1. Sr3SnH2 (Cmcm), (130) surface: r2SCAN meta-GGA E_surf 0.63 J/m²
2. orthorhombic Y4TeS2(001) slab (Cmcm, #63): r²SCAN+rVV10 E_surf 0.95 J/m²
3. CsC2N5 (C2/c), (001) surface: r2SCAN meta-GGA E_surf 0.08 J/m²
4. orthorhombic Cu7S4(011) slab (Pnma, #62): r2SCAN meta-GGA E_surf 0.27 J/m²
5. B32 LiGa(210) slab: r2SCAN meta-GGA E_surf 0.82 J/m²
6. rutile SnO2 (P42/mnm), (210) surface: r²SCAN+U E_surf 1.61 J/m²
7. Ta2V3Si3 (Ibam), (101) surface: r2SCAN meta-GGA E_surf 2.50 J/m²
8. Sc6Cu2O (P21/c), (10-4) surface: r2SCAN meta-GGA E_surf 1.57 J/m²
9. ThNi5Si3 (Pnma), (301) surface, no spin: r2SCAN meta-GGA E_surf 1.94 J/m²
10. triclinic In28Ga3AsO48(-111) slab (P-1, #2): r2SCAN meta-GGA E_surf 0.95 J/m²
11. hexagonal Pd2Ge(20-21) slab: RPBE E_surf 0.98 J/m²
12. tetragonal Pd2AuBi(111) slab (P4/mmm, #123): r²SCAN+rVV10 E_surf 0.84 J/m²
13. Ga16Sn7OsO32 (Cm), (13-1) surface: r2SCAN meta-GGA (remark: may be polar) E_surf 0.88 J/m²
14. trigonal Ba3FeNb2O9(10-11) slab (P-3m1, #164): r2SCAN meta-GGA E_surf 1.05 J/m²
15. tetragonal Fe8N(001) slab (I4/mmm, #139): r2SCAN meta-GGA E_surf 2.38 J/m²
16. Rh7B3 (P63mc), (21-31) surface: r2SCAN meta-GGA E_surf 2.22 J/m²
17. cubic PdP4F12(411) slab (I-43m, #217): r²SCAN+rVV10 E_surf 0.12 J/m²
18. tetragonal HfNbN2(100) slab (P4/mmm, #123): r²SCAN+rVV10 E_surf 2.44 J/m²
19. orthorhombic platinum digermanide(101) slab (Pnnm, #58): DFT (PBEsol) E_surf 1.03 J/m²
20. InGaBi2 (I-42d), (101) surface: r²SCAN+rVV10 E_surf 0.54 J/m²
21. tetragonal Zr2IrGa8(112) slab (P4/mmm, #123): r2SCAN meta-GGA E_surf 1.00 J/m²
22. cubic Nb6FeRh(111) slab (Pm-3, #200): r²SCAN+rVV10 E_surf 2.94 J/m²
23. orthorhombic Sr2SnS4(001) slab (Ama2, #40): r2SCAN meta-GGA E_surf 0.44 J/m²
24. tetragonal Li2BaTa2O7(103) slab (I4/mmm, #139): r²SCAN+rVV10 E_surf 1.37 J/m²
25. orthorhombic dicobalt germanide(010) slab (Pnma, #62), non-spin-polarized: r2SCAN meta-GGA E_surf 2.21 J/m²
26. WSe7F48 (R-3), (11-23) surface: r²SCAN+rVV10 E_surf 0.13 J/m²
27. Gd2PdAl3 (P63/mmc), (10-10) surface: r2SCAN meta-GGA E_surf 1.22 J/m²
28. monoclinic Ba2MnRuO6(010) slab (C2/m, #12): r2SCAN meta-GGA E_surf 1.04 J/m²
29. orthorhombic Sc3Cu4Ge4(015) slab (Immm, #71): r2SCAN meta-GGA E_surf 1.48 J/m²
30. orthorhombic Hf24PbSi15(110) slab (Imm2, #44): r2SCAN meta-GGA E_surf 2.03 J/m²
31. ScCu4Sn (F-43m), (100) surface: r2SCAN meta-GGA E_surf 1.27 J/m²
32. tetragonal YCu2Sb2(102) slab (P4/nmm, #129): r2SCAN meta-GGA (remark: perhaps lowered by a distortion) E_surf 0.36 J/m²